Computed values

- a-SiO2 (1 OH per 6 Si, Si36O75H6 supercell), one Cl2 molecule, energetically preferred site in one glass model, centered 3.11 Å from the nearest atom of the unperturbed network, closest approach Cl–O at 2.66 Å, guest at rest: r²SCAN+rVV10 (remark: the glass is a bond-switching model) harmonic wavenumber of the guest with the glass held still (highest mode) 540 cm-1, harmonic wavenumber of the guest with the glass held still (2nd highest mode) 120 cm-1, harmonic wavenumber of the guest with the glass held still (3rd highest mode) 110 cm-1, harmonic wavenumber of the guest with the glass held still (4th highest mode) 90 cm-1, harmonic wavenumber of the guest with the glass held still (5th highest mode) 70 cm-1, harmonic wavenumber of the guest with the glass held still (6th highest mode) 60 cm-1
- fluorosilicate glass (SiOF) with 7% F (modelled as Si36F8O68), one Kr atom, at one cell's bottleneck, in a ring of 10 Si and 10 O atoms, centred 1.65 Å from the nearest atom of the undisturbed glass, closest contact Kr to F 2.71 Å, at the transition state: r²SCAN+rVV10 (remark: the glass is a bond-switching model) harmonic wavenumber of the guest with the glass held still (highest mode) 170 cm-1, harmonic wavenumber of the guest with the glass held still (2nd highest mode) 100 cm-1
- Ga2O3 (amorphous), one Ar atom, at one cell's bottleneck, in a ring of 5 Ga and 5 O atoms, centred 1.12 Å from the nearest atom of the undisturbed glass, closest contact Ar to O 2.57 Å, at the transition state: r²SCAN+rVV10 (remark: a learned potential made the glass; bonds of the glass change; a lower path may be missing) harmonic wavenumber of the guest with the glass held still (highest mode) 290 cm-1, harmonic wavenumber of the guest with the glass held still (2nd highest mode) 250 cm-1
- amorphous As2Se3, one NO molecule, at one cell's bottleneck, centred 1.89 Å from the nearest atom of the undisturbed glass, closest contact N to As 2.17 Å, at the transition state: r²SCAN+rVV10 (remark: a learned potential made the glass; the search can miss sites where the gas takes an electron or reacts; what the saddle joins is unconfirmed; the gas is partly an ion, which semilocal DFT favours) harmonic wavenumber of the guest with the glass held still (highest mode) 1570 cm-1, harmonic wavenumber of the guest with the glass held still (2nd highest mode) 430 cm-1, harmonic wavenumber of the guest with the glass held still (3rd highest mode) 210 cm-1, harmonic wavenumber of the guest with the glass held still (4th highest mode) 140 cm-1, harmonic wavenumber of the guest with the glass held still (5th highest mode) 110 cm-1